## alpha-germanium selenide
SCAN results
electron band mass: 0.23 m_e